Calculated properties

[DFT-LDA] L12 Pt3Zr, -0.75% biaxial strain parallel to (001): electronic DOS in a window of about ±0.2 eV centered on the Fermi energy = 0.145 states/eV per atom, E_strained − E_unstrained = 2.336 meV atom⁻¹, half-trace of the in-plane stress tensor (compression negative) = -3.084 GPa
[r2SCAN meta-GGA] monoclinic Ge2HfO8Sn (space group Cm) (remark: without LO-TO splitting): top zone-centre optical mode = 815 cm-1
[LDA (VWN)] hexagonal Hf3N4V (space group P-6m2): electronic DOS in a window of about ±0.2 eV centered on the Fermi energy = 0.520 states/eV per atom
[PET-OMat-S (machine-learned potential)] orthorhombic Al2AsGa3Sb4 (space group Imm2): volume = 29 Å3/atom